DFT results

Q: What does r2SCAN give for PrAu3Al7 in R-3c, No. 167?
A: The absorption cross section per unit volume of a small sphere in water from 400 to 700 nm is 10 μm²/μm³ and the absorption cross section per unit volume of a small sphere in water from 700 to 1350 nm is 3.3 μm²/μm³.

Q: What does r2SCAN give for Co3Rh2 in Immm, No. 71?
A: The absorption cross section per unit volume of a small sphere in water from 400 to 700 nm is 11 μm²/μm³ and the absorption cross section per unit volume of a small sphere in water from 700 to 1350 nm is 3.6 μm²/μm³.

Task: estimate the r2SCAN result for YNiB4 in Pbam.
Answer: absorption cross section per unit volume of a small sphere in water from 400 to 700 nm 15 μm²/μm³ and absorption cross section per unit volume of a small sphere in water from 700 to 1350 nm 8.5 μm²/μm³

Q: What does r2SCAN give for Sc5Ru4Ge in P4/mmm, No. 123?
A: The absorption cross section per unit volume of a small sphere in water from 400 to 700 nm is 14 μm²/μm³ and the absorption cross section per unit volume of a small sphere in water from 700 to 1350 nm is 7.1 μm²/μm³.